compound; symmetry; theory; result
BiAs3; No. 166; HSE06 with spin-orbit coupling; theoretical bandgap energy 0.00 eV
Lu2Ru2O7; No. 227; r²SCAN; "density ρ 8.69 g/cc; ΔE vs. competing phases -16 meV atom⁻¹; cohesive energy (E_coh) 6.16 eV atom⁻¹"